Computed values

## CaH2Te2 (P-3m1)
LDA results
remark: doubtful: it includes the strain energy of another functional's geometry
formation enthalpy: -0.49 eV per atom